Compound & System & Functional & Remark & Result \\
\hline
an O dangling bond (backed by one Hf) near the interface of amorphous HfO2 on monolayer WS2 & 2.0 Å into the amorphous HfO2 from interface 1 & HSE06+D3(BJ) & one site in one model & net spin moment (charge state +1) 0.00 μB; length of the O atom's shortest bond, to O (charge state +1) 1.44 Å; intrinsic atomic orbital (IAO) charge of the O atom (charge state +1) -0.44 e \\
an O vacancy near the interface of amorphous Al2O3 on amorphous InGa3Zn2O8 & 0.8 Å into the amorphous InGa3Zn2O8 from interface 2, at a site bonded to 1 Al + 2 Ga & HSE & one site in one model & net spin moment (charge state +2) 0.00 μB; shortest distance across the vacancy, Ga-Ga (charge state +2) 3.34 Å \\
interstitial H at the interface between SiO2 and Si0.75Ge0.25(001) strained to the Si lattice & 2.0 Å from interface 2 in a-SiO2, bonded to 1 O for q = +1 and to 1 H for q = -1 & HSE & one site in one model & net spin moment (charge state +1) 0.00 μB; length of the H atom's shortest bond, to O (charge state +1) 0.972 Å; intrinsic atomic orbital (IAO) charge of the H atom (charge state +1) 0.44 e \\
V_O near the interface of m-HfO2 (001) over amorphous SiO2 & distance from interface 1 into m-HfO2: 1.5 Å, site bonded to 3 hafnium atoms & HSE & one site in one model & net spin moment (charge state -2) 0.00 μB; shortest distance across the vacancy, Hf-Hf (charge state -2) 3.34 Å \\